DFT results

* famatinite-type Cu3SbSe4, Sc substituting for Sb, sublattice concentration 1/4: DFT (r2SCAN) density of states within about 0.4 eV of the Fermi level 0.455 states/eV per atom
* W5Ta6Ti [Immm]: DFT (r2SCAN) volume 16.9 Å³/atom
* (11-20)-oriented HfSrP2 surface [R3m], t_film = 11.5 Å: DFT (r2SCAN) electron affinity 3.25 eV
* (110)-oriented BaKSb surface [F-43m], t_film = 17.3 Å: LAK electron affinity 2.14 eV
* (010)-oriented SnIn2Pd2RhY3 surface [Amm2], t_film = 6.6 Å: hybrid DFT (HSE06) (remark: doubtful: it includes the strain energy of another functional's geometry) surface energy 1.39 J/m2
* (110)-oriented Ga5Ni4Ru surface [P4/mmm], t_film = 8.3 Å: r2SCAN+rVV10 density of states within about 0.2 eV of the Fermi level 0.561 states/eV per atom
* Nb2C [P-3m1], Fe substituting for Nb, 1 in 18: DFT (PBEsol) substitution energy 1.58 eV
* rock-salt InAs, Ta substituting for In, sublattice concentration 1/16: HISS density of states within about 0.4 eV of the Fermi level 0.355 states/eV per atom
* HgMnC4N4Se4 [P1], P substituting for Se, sublattice concentration 1/8: PBEsol+DMFT largest lasting moment of a d shell in the paramagnet 4.705 μB, largest instantaneous moment of a d shell 4.736 μB
* Mo2NbVO10 [P4mm], neutral Mo vacancy, 28-atom cell, chemical potentials of the pure elements: DFT (r2SCAN) (remark: doubtful) formation energy 9.02 eV
* Ga7P2AsSb4 [R3m], neutral interstitial P, 42-atom cell, chemical potentials of the pure elements: DFT (PBEsol) (remark: doubtful: it relaxed to a cell whose proportions differ from the given one's by over 8%) formation energy 1.69 eV
* Zn6CdTe7 [R3m], neutral Te vacancy (site 4 of 7), 42-atom supercell: hybrid DFT (HSE06) calculated widest gap near the Fermi level 1.874 eV, calculated gap between filled and empty levels 1.874 eV